The (0001) surface of hexagonal K3Bi (P63/mmc) (5.4 Å film) was studied in PET-OMAD-S (machine-learned potential), where its surface energy per unit area equals 0.2 J m-2. Within r²SCAN, the point defect Fe_V (site 1 of 3) in V3HfO8 (Pmmm) (1 in 9) is found to have a substitution energy of 3.3 eV. Cd4ZnSeTe4 (R3m) was studied in Stillinger-Weber (force field) (remark: without LO-TO splitting), where its top zone-centre optical mode equals 264 cm^-1. a (100)-oriented InCu2Lu2 surface (P4/mbm) (3.6 Å film) was studied in PET-OMat-S (machine-learned potential), where its surface energy per unit area equals 1.2 J m-2. a (010)-oriented NiCoTi2Si2 surface (Pmc21) (6.9 Å film) was studied in r2SCAN+rVV10, where its surface energy per unit area equals 3.0 J m-2. SnAg4Mg2GeSe8 (C2) was studied in GGA-PBEsol, where its formation energy equals -0.4 eV atom⁻¹. Ga3Al3AgSr (P4mm) was studied in HSE12s, where its density of states within about 0.4 eV of the Fermi energy equals 0.248 states/eV per atom and its mixing energy relative to SrAgAl6 and SrAgGa6 in the P4/mmm structure equals -17.13 meV per atom. The neutral point defect V_In in AlInIr6 (P4/mmm) (32-atom cell, from the pure elements) was studied in HSE (remark: doubtful: it includes the strain energy of another functional's geometry), where its formation energy E_f equals 2.9 eV.